Compound, System, Method, Result
gaseous Se(SiH3), name: (silyl)selenium, ωB97X-D3(BJ), Se–Si interatomic distance 2.260 angstrom
gaseous Se(SiMe3)Cl⁺, "doublet, cation of: chloro(trimethylsilyl)selenium", ωB97X-D3(BJ), Se–Si interatomic distance 2.444 angstrom; Se–Cl interatomic distance 2.080 angstrom; angle between the Se–Cl and Se–Si bonds 98 °
gaseous Se(SiMe3)F⁺, "doublet, cation of: fluoro(trimethylsilyl)selenium", ωB97X-D3(BJ), Se–Si interatomic distance 2.453 angstrom; Se–F interatomic distance 1.706 angstrom; angle between the Se–F and Se–Si bonds 96 °
gaseous Se(SiH3)2, -, PBE0-D3(BJ), "Se-Si bond length (central atom to ligand) 2.276 angstrom; intrinsic atomic orbital (IAO) charge of the central Se atom -0.35 e; q_Bader(Se), central atom -1.24 e"